First-principles data

Compound, Space group, Case, Theory, Average volume per atom [A^3/atom]
GaInPSb, "R3m, No. 160", +2.4% uniaxial strain along [0001], PET-OMat-S (machine-learned potential), 28.6